DFT results

* gaseous Hf(OMe)4(PMe3), name: tetramethoxo(trimethylphosphine)hafnium: ωB97X-D3(BJ) largest ∠O–Hf–P 171 °